DFT results

With r²SCAN+D4, we obtain for rhombohedral Hf2PSe2 (space group R-3m) a density of 8.17 g/cm^3, a formation energy ΔE_cp relative to the most competing phases of 16 meV atom⁻¹ and a D(E_F) of 0.25 per eV per atom.
With r²SCAN+rVV10, we obtain for orthorhombic HgSnSe (space group Cmme) a density of 8.30 g/cm^3, a formation energy ΔE_cp relative to the most competing phases of 43 meV atom⁻¹, a cohesive energy E_c of 2.58 eV atom⁻¹ and a D(E_F) of 0.13 per eV per atom.